Within r²SCAN, orthorhombic Ir2 Rh1 Zr3 [Immm, No. 71] is found to have a mean Zr Bader volume of 13.0 Å3, a mean Rh Bader volume of 20.7 Å3 and a mean Ir Bader volume of 24.9 Å3.

orthorhombic Ge4 Ho4 Li1 [Pnma, No. 62] was studied in r²SCAN, where its mean Li Bader volume equals 3.8 Å3, its mean Ho Bader volume equals 17.9 Å3 and its mean Ge Bader volume equals 30.6 Å3.

hexagonal Hg1 S1 [P63/m, No. 176] was studied in r²SCAN+rVV10, where its mean Hg Bader volume equals 27.1 Å3 and its mean S Bader volume equals 27.8 Å3.

Within r²SCAN+rVV10, trigonal Ba2 F1 P1 [P3m1, No. 156] is found to have a mean Ba Bader volume of 32.8 Å3, a mean P Bader volume of 43.1 Å3 and a mean F Bader volume of 20.7 Å3.

Within r²SCAN, orthorhombic Al1 Am3 S6 [Cmc21, No. 36] is found to have a mean Al Bader volume of 5.3 Å3, a mean Am Bader volume of 20.4 Å3 and a mean S Bader volume of 29.2 Å3.

Within r²SCAN+rVV10, triclinic C4H11AuBIN2 [P-1, No. 2] is found to have a mean N Bader volume of 13.0 Å3, a mean H Bader volume of 7.2 Å3, a mean Au Bader volume of 28.8 Å3, a mean B Bader volume of 2.4 Å3, a mean C Bader volume of 9.8 Å3 and a mean I Bader volume of 50.3 Å3.

Within r²SCAN+U, LaY3Mo4O14 [P-1] is found to have a mean La Bader volume of 17.2 Å3, a mean Y Bader volume of 12.4 Å3, a mean Mo Bader volume of 11.0 Å3 and a mean O Bader volume of 12.9 Å3.

Within r²SCAN, tetragonal Ge3 Mn1 Ni12 [P4/mmm, No. 123] is found to have a mean Mn Bader volume of 10.0 Å3, a mean Ni Bader volume of 10.9 Å3 and a mean Ge Bader volume of 12.4 Å3.

monoclinic C12H8Cl2N2O2Os [Pc, No. 7] was studied in r²SCAN+rVV10, where its mean N Bader volume equals 12.0 Å3, its mean H Bader volume equals 6.1 Å3, its mean Os Bader volume equals 13.9 Å3, its mean C Bader volume equals 10.5 Å3, its mean O Bader volume equals 20.0 Å3 and its mean Cl Bader volume equals 33.5 Å3.

BaPdPtAl2 [P4/nmm] was studied in r²SCAN, where its mean Ba Bader volume equals 24.2 Å3, its mean Pd Bader volume equals 26.1 Å3, its mean Pt Bader volume equals 35.8 Å3 and its mean Al Bader volume equals 9.7 Å3.

monoclinic Al5 Nb1 Zr6 [P2/m, No. 10] was studied in r²SCAN, where its mean Zr Bader volume equals 17.6 Å3, its mean Nb Bader volume equals 22.5 Å3 and its mean Al Bader volume equals 21.1 Å3.

Hf5Mn4Rh [P4/mmm] was studied in r²SCAN, where its mean Hf Bader volume equals 14.8 Å3, its mean Mn Bader volume equals 17.6 Å3 and its mean Rh Bader volume equals 20.9 Å3.

Within r²SCAN+rVV10, KHg5Br11 [C2/m] is found to have a mean K Bader volume of 24.1 Å3, a mean Hg Bader volume of 23.7 Å3 and a mean Br Bader volume of 35.2 Å3.

Within r²SCAN, monoclinic Ag6 Au5 Pt1 [C2/m, No. 12] is found to have a mean Pt Bader volume of 18.5 Å3, a mean Ag Bader volume of 15.9 Å3 and a mean Au Bader volume of 18.3 Å3.

SrRh2H7 [Cmmm] was studied in r²SCAN, where its mean Sr Bader volume equals 17.6 Å3, its mean Rh Bader volume equals 17.0 Å3 and its mean H Bader volume equals 5.2 Å3.

NaIrIn5 [P4/mmm] was studied in r²SCAN, where its mean Na Bader volume equals 8.8 Å3, its mean Ir Bader volume equals 25.5 Å3 and its mean In Bader volume equals 25.3 Å3.

tetragonal Au1 Mo1 Pd6 [P4/mmm, No. 123] was studied in r²SCAN, where its mean Mo Bader volume equals 13.2 Å3, its mean Pd Bader volume equals 15.1 Å3 and its mean Au Bader volume equals 17.7 Å3.

rhombohedral Fe3 Ge1 Hf2 [R-3m, No. 166] was studied in r²SCAN, where its mean Hf Bader volume equals 14.3 Å3, its mean Fe Bader volume equals 14.1 Å3 and its mean Ge Bader volume equals 16.9 Å3.

Sc2MgPt3 [P4/mmm] was studied in r²SCAN, where its mean Sc Bader volume equals 9.8 Å3, its mean Mg Bader volume equals 5.4 Å3 and its mean Pt Bader volume equals 25.7 Å3.

Zr3GeAs2 [Immm] was studied in r²SCAN, where its mean Zr Bader volume equals 14.6 Å3, its mean Ge Bader volume equals 25.9 Å3 and its mean As Bader volume equals 26.2 Å3.

tetragonal Ca2 Ir4 Si3 Ti1 [P-4m2, No. 115] was studied in r²SCAN, where its mean Ca Bader volume equals 12.6 Å3, its mean Ti Bader volume equals 10.2 Å3, its mean Ir Bader volume equals 24.9 Å3 and its mean Si Bader volume equals 12.3 Å3.

Within r²SCAN+U, monoclinic K4 Mn2 O7 [C2/m, No. 12] is found to have a mean K Bader volume of 19.5 Å3, a mean Mn Bader volume of 7.9 Å3 and a mean O Bader volume of 17.9 Å3.

rhombohedral F6 Hf1 Pd1 [R-3, No. 148] was studied in r²SCAN, where its mean Pd Bader volume equals 14.9 Å3, its mean Hf Bader volume equals 9.8 Å3 and its mean F Bader volume equals 15.8 Å3.

Within r²SCAN, orthorhombic Ba1 In4 La3 [Pmma, No. 51] is found to have a mean Ba Bader volume of 28.7 Å3, a mean La Bader volume of 27.1 Å3 and a mean In Bader volume of 37.0 Å3.

Within r²SCAN, YScCTe [P63mc] is found to have a mean Y Bader volume of 14.8 Å3, a mean Sc Bader volume of 10.9 Å3, a mean C Bader volume of 21.3 Å3 and a mean Te Bader volume of 34.4 Å3.

Within r²SCAN+rVV10, rhombohedral Cs3 Pa1 Pu3 Se8 [R-3m, No. 166] is found to have a mean Cs Bader volume of 38.6 Å3, a mean Pa Bader volume of 21.4 Å3, a mean Pu Bader volume of 22.0 Å3 and a mean Se Bader volume of 38.2 Å3.

Within r²SCAN+rVV10, monoclinic Ni1 Ta1 Te2 [P21/c, No. 14] is found to have a mean Ni Bader volume of 12.4 Å3, a mean Ta Bader volume of 14.9 Å3 and a mean Te Bader volume of 31.7 Å3.

monoclinic Co1 F8 Y2 [C2/m, No. 12] was studied in r²SCAN+U, where its mean Y Bader volume equals 11.9 Å3, its mean Co Bader volume equals 9.1 Å3 and its mean F Bader volume equals 14.0 Å3.

trigonal Cd1 Mn1 O6 Te1 [P-31c, No. 163] was studied in r²SCAN+U, where its mean Cd Bader volume equals 14.4 Å3, its mean Mn Bader volume equals 6.7 Å3, its mean Te Bader volume equals 8.5 Å3 and its mean O Bader volume equals 12.9 Å3.

trigonal Cu3 Ga2 Pd4 [P-3m1, No. 164] was studied in r²SCAN, where its mean Pd Bader volume equals 16.0 Å3, its mean Cu Bader volume equals 11.4 Å3 and its mean Ga Bader volume equals 11.5 Å3.

rhombohedral Na4 Np3 Pa1 Se8 [R-3m, No. 166] was studied in r²SCAN+rVV10, where its mean Na Bader volume equals 9.5 Å3, its mean Pa Bader volume equals 21.9 Å3, its mean Np Bader volume equals 22.2 Å3 and its mean Se Bader volume equals 36.6 Å3.

monoclinic Ag3 Pt5 [C2/m, No. 12] was studied in r²SCAN, where its mean Pt Bader volume equals 16.5 Å3 and its mean Ag Bader volume equals 14.8 Å3.